Compound; Case; Method; ∠(N–Mo–O)_max [°]; Oxygen–molybdenum–oxygen angle [°]
gaseous MoO2(Me-amd)2; name: bis(N,N'-dimethylacetamidinato)dioxomolybdenum; ωB97X-D3(BJ); 152; 108
gaseous MoO2Cl(NMe2)⁻; doublet, anion of: chloro(dimethylamido)dioxomolybdenum; ωB97X-D3(BJ); 109; 116